Crystal  Space group  Case  Method  Result
B2 CoFe  Pm-3m, No. 221  -3% uniaxial strain along [110], other dimensions held  MEAM (force field)  wavenumber of the lowest-lying optical phonon at the Brillouin zone centre (negative if imaginary) 281.3 cm^-1
HfN<sub>2</sub>Nb  Imma, No. 74  at 10 GPa  PBE  density of states within about 0.4 eV of the Fermi energy 0.355 states/eV per atom
Ca<sub>2</sub>O  R-3m, No. 166  on the lattice of Ca2N  PBE+D3(BJ)  ρ<sub>0λ</sub> within the basal plane 28.55 10⁻¹⁶ Ω m²; (ρλ)_c 78.69 10⁻¹⁶ Ω m²
C<sub>6</sub>HfNbTa<sub>4</sub>  P3m1, No. 156  +1.2% uniaxial strain along [11-20]  PBE  density of states within about 0.4 eV of the Fermi energy 0.301 states/eV per atom